DFT results

OFR2 predicts that Zr6CoIn2 [P-62m] has a density of states within about 0.4 eV of the Fermi level of 1.142 states/eV per atom.

MACE-MPA-0 (machine-learned potential) gives a Cs4RhO4(100) slab [I4/m] (12.9 Å film) (remark: not the ground state) a surface energy of 0.3 J/m².

GGA-PBEsol gives a NaFeO6I(11-20) slab [P312] (5.0 Å film) a net magnetic moment of 0.4 μB per atom.

LDA gives a Mn4GeS8(001) slab [F-43m] (13.9 Å film) a net magnetic moment of 1.1 μB per atom.

r²SCAN gives a (010) thin film of manganese tetraboride (about 11 Å thick, with C for the outermost B) (remark: doubtful) a density of states within about 0.2 eV of the Fermi level of 0.213 states/eV per atom.

GGA-PBEsol gives a (101) thin film of Mg5Y (about 13 Å thick ({301} on the underlying tetragonal axes), with Ca for the outermost Mg) a work function of 2.9 eV.

HSE gives neutral V_Ga in BaCaGa2Si2 [P63/mmc] (36-atom cell, from the pure elements) (remark: doubtful: it includes the strain energy of another functional's geometry) a formation energy of 1.4 eV.

GGA-PBEsol gives a (100) thin film of SrCa2Zn2 (about 9 Å thick (on the ordered crystal's own axes), with Li for the outermost Ca) a work function of 2.8 eV.

r²SCAN predicts that a (11-20) film of ZnSnSbBi (about 9 Å thick (on the ordered crystal's own axes), with As for the outermost Bi) has a calculated band gap of 0.2 eV.

LDA predicts that Ga3SeS2 [Cm] has a calculated band gap of 1.1 eV.

GGA-PBEsol predicts that neutral Sn_Si (next to 2 C and 2 Ge) in SnSi7C2Ge6 [Imm2] (32-atom cell) has a density of states within about 0.4 eV of the Fermi level of 0.227 states/eV per atom.

r²SCAN+D3(BJ) predicts that Ga_Ta (site 3 of 3) in 4Ha-tantalum(IV) selenide (1 in 12) has a density of states within about 0.4 eV of the Fermi level of 0.561 states/eV per atom.